TiAl [P4/mmm], randomly distributed Ti_Al substitutional defects, c = 5.9/100 per lattice site, or 12% relative to Al sites only by PBEsol => RMS atomic displacement from lattice sites 0.04 angstrom, largest principal strain against the perfect crystal at equal volume (in any cell, uncertain by up to 2 points) 1.8 %